Within r2SCAN+rVV10, Pr(0001) (P63/mmc) grown on La(0001) (P63/mmc) is found to have a W_sep of 1.72 J/m², a closest atomic contact across the interface of 3.67 angstrom and a work function difference (Pr minus La) of -0.0204 eV.